According to EAM (force field), CoCu (C2/m) (R-3m order) has a volume of 11 Å³ per atom.
At the PBE level, Ga2ScN3 (P63mc, No. 186) (+1.6% uniaxial strain along [11-20]) shows a volume of 13 Å³ per atom.